LAK on r2SCAN geometries run on a-InGaZnO4, O atom (bonded to 3 In and 1 Zn at 1.97 to 2.21 Å), sample 3, generated by quenching, no defect introduced (remark: such values missed their lab check; a learned potential made the glass) finished: C_Q (e²qQ/h) of ¹⁷O = 2.86 MHz